At the r2SCAN level, Na4ScNp3N8 [C2/m] shows an energy above hull (E_hull) of 8 meV per atom.
At the r2SCAN level, BiLiRbF6 [P-31c, no. 163] shows an energy above hull (E_hull) of 87 meV per atom, a cohesion energy of 3.71 eV/atom, a crystal density of 4.23 g/cm^3 and a SOC-corrected formation energy of -2.549 eV/atom.
According to r2SCAN+U, Mn3CoMgO8 [Cm, no. 8] has an energy above hull (E_hull) of 70 meV per atom and a crystal density of 4.44 g/cm^3.
At the r2SCAN+rVV10 level, PuI2Br [Immm, no. 71] shows an energy above hull (E_hull) of 51 meV per atom.
At the r2SCAN level, ZnPd6Ni [P4/mmm, no. 123] shows an energy above hull (E_hull) of 39 meV per atom, a DOS at the Fermi level of 0.92 per eV per atom and an unrenormalized Sommerfeld coefficient γ_0 of 17.36 mJ/(mol K²).
At the r2SCAN level, In5Sb [Cmmm, no. 65] shows an energy above hull (E_hull) of 100 meV per atom.
At the r2SCAN level, Al2CoV [P4/mmm, no. 123] shows an energy above hull (E_hull) of 53 meV per atom.
According to r2SCAN, In3Sn [Immm] has an energy above hull (E_hull) of 84 meV per atom.
According to r2SCAN, In6Pd [P4/mmm, no. 123] has an energy above hull (E_hull) of 73 meV per atom.
According to r2SCAN, AlV3Ta2 [R-3m, no. 166] has an energy above hull (E_hull) of 78 meV per atom.
According to r2SCAN+rVV10, NpThK2Te4 [P2/m, no. 10] has an energy above hull (E_hull) of 25 meV per atom.
According to r2SCAN+U, Pd2CuK3F9 [C2/m, no. 12] has an energy above hull (E_hull) of 16 meV per atom.
According to r2SCAN, Y8CuGa2 [C2/m] has an energy above hull (E_hull) of 74 meV per atom, a cohesion energy of 4.13 eV/atom, a DOS at the Fermi level of 0.63 per eV per atom and an unrenormalized Sommerfeld coefficient γ_0 of 16.3 mJ/(mol K²).
According to r2SCAN, In4Zn [I4/mmm, no. 139] has an energy above hull (E_hull) of 71 meV per atom.
At the r2SCAN level, MnSr2NaH6 [Fm-3m, no. 225] shows an energy above hull (E_hull) of 60 meV per atom.
According to r2SCAN, Ba5Ge2Sb [I4/mcm, no. 140] has an energy above hull (E_hull) of 6 meV per atom, a cohesion energy of 3.43 eV/atom and a SOC-corrected formation energy of -0.867 eV/atom.
According to r2SCAN+U+rVV10, V3OF11 [P1] has an energy above hull (E_hull) of 13 meV per atom.
According to r2SCAN+rVV10, Ba10Bi3Sb3 [P-62m] has an energy above hull (E_hull) of 0.0 meV per atom, a cohesion energy of 3.60 eV/atom, a crystal density of 5.67 g/cm^3 and a SOC-corrected formation energy of -1.202 eV/atom.
According to r2SCAN, Sn3In8 [C2/m, no. 12] has an energy above hull (E_hull) of 75 meV per atom.
At the r2SCAN+rVV10 level, Tl2TeSe4 [C2/m, no. 12] shows an energy above hull (E_hull) of 13 meV per atom.
According to r2SCAN, Zr6BCl14 [Cmce, no. 64] has an energy above hull (E_hull) of 0.0 meV per atom and a cohesion energy of 4.84 eV/atom.
At the r2SCAN level, Sm6Co2Ga [Immm] shows an energy above hull (E_hull) of 27 meV per atom.
According to r2SCAN+U, Mn8AgLa7O23 [Pm, no. 6] has an energy above hull (E_hull) of 55 meV per atom, a DOS at the Fermi level of 0.09 per eV per atom, an unrenormalized Sommerfeld coefficient γ_0 of 8.6 mJ/(mol K²) and a crystal density of 6.54 g/cm^3.
At the r2SCAN level, MoCa5N5 [Pbcm, no. 57] shows an energy above hull (E_hull) of 8 meV per atom.
At the r2SCAN level, CdSm2Ge2 [P4/mbm, no. 127] shows an energy above hull (E_hull) of 0.0 meV per atom.
At the r2SCAN level, SnNiRh2 [Fm-3m, no. 225] shows an energy above hull (E_hull) of 7 meV per atom, a cohesion energy of 4.98 eV/atom, a DOS at the Fermi level of 0.52 per eV per atom, an unrenormalized Sommerfeld coefficient γ_0 of 4.92 mJ/(mol K²), a crystal density of 10.94 g/cm^3 and a SOC-corrected formation energy of -0.277 eV/atom.
According to r2SCAN, AlCoTi2 [I4/mmm, no. 139] has an energy above hull (E_hull) of 49 meV per atom, a cohesion energy of 4.82 eV/atom, a DOS at the Fermi level of 0.64 per eV per atom, an unrenormalized Sommerfeld coefficient γ_0 of 6.04 mJ/(mol K²) and a crystal density of 5.17 g/cm^3.
At the r2SCAN level, Ga5In2 [C2/m, no. 12] shows an energy above hull (E_hull) of 51 meV per atom.
At the r2SCAN level, In4SnBi [Pmmn] shows an energy above hull (E_hull) of 98 meV per atom.
At the r2SCAN+rVV10 level, Nb3SI3Br3Cl [P3m1, no. 156] shows an energy above hull (E_hull) of 32 meV per atom.
At the r2SCAN level, Na2NpN3 [C2/m] shows an energy above hull (E_hull) of 50 meV per atom.
At the r2SCAN level, Ga4In5Cd [P4/mmm, no. 123] shows an energy above hull (E_hull) of 98 meV per atom.